DFT results

TiV₂NbO₈ (C2/m, monoclinic), +1.6% biaxial strain in the (010) plane by DFT-PBE => a-axis length 9.497 angstrom, b 5.870 angstrom, c-axis lattice parameter 4.749 angstrom, crystal density 4.650 g/cm³, average nearest-neighbor distance ⟨dNN⟩ 1.963 angstrom, shortest O–neighbor distance in the first coordination shell 1.955 angstrom
Hf3C2 (P63/mmc), at 1.5 GPa by DFT (r2SCAN) => a-axis length 3.258 angstrom, c-axis lattice parameter 16.25 angstrom, crystal density 12.45 g/cm³, average nearest-neighbor distance ⟨dNN⟩ 2.232 angstrom, shortest Hf–neighbor distance in the first coordination shell 2.206 angstrom, distance from Hf to its farthest first-shell neighbor 2.335 angstrom